When Cd4HgO5 (I4/m) is calculated with SevenNet-0 (machine-learned potential), the incompressibility is 128 GPa. When LaHg2Cd (Fm-3m) is calculated with DFT (r2SCAN), the incompressibility is 63 GPa. When GaSb (I-4m2) is calculated with PET-MAD-S 1.6 (machine-learned potential), the incompressibility is 59 GPa. Experiment gives GaSb (4-coordinated, F-43m) a bulk modulus of 56.1 GPa. We ran SevenNet-0 (machine-learned potential) on CuAlS2 (Pmn21) and found that its incompressibility is 39 GPa. Experiment gives CuAlS2 (chalcopyrite, I-42d) a bulk modulus of 94 GPa. When La3Cu4Sn4 (I-43m) is calculated with PET-OMat-S (machine-learned potential), the incompressibility is 69 GPa. We ran DFT-PBEsol on Mo3Pt4Co (Cmm2) (on the lattice of Mo3Ru4Co) and found that its incompressibility is 366 GPa. When Zn2P2O7 (P21/c) is calculated with MACE-MPA-0 (machine-learned potential), the incompressibility is 102 GPa. We ran PET-OMat-S (machine-learned potential) on AgCdF3 (Pm-3m) and found that its incompressibility is 60 GPa. When Fe3Al3Si (R-3m) is calculated with hybrid DFT (HSE06), the incompressibility is 189 GPa. When NbPtGe (Pnma) is calculated with DFT-PBEsol, the incompressibility is 215 GPa. When Mn3Co2 (C2/c) is calculated with DFT-PBEsol, the incompressibility is 309 GPa. We ran MACE-MPA-0 (machine-learned potential) on Ru7Ge4 (Imm2) and found that its incompressibility is 197 GPa.